Task: estimate the r2SCAN molecular dynamics result for the recoil ejection of Al from the surface of bare AlN(10-10) (kick 50° from the outward normal at a random open azimuth to the Al atom, which has 3 Al-N bonds to the surface and lies 0.21 Å below the highest atom, 0.93 nm² cell at 0 K, one trajectory after a recoil of 22.91 eV).
Answer: restoring force F acting on the recoiling Al atom at 6.52 fs 1.46 eV/Å, restoring force F acting on the recoiling Al atom at 12.84 fs 1.79 eV/Å, restoring force F acting on the recoiling Al atom at 19.57 fs 2.67 eV/Å, restoring force F acting on the recoiling Al atom at 27.65 fs 2.70 eV/Å, restoring force F acting on the recoiling Al atom at 36.16 fs 2.42 eV/Å and restoring force F acting on the recoiling Al atom at 46.05 fs 2.64 eV/Å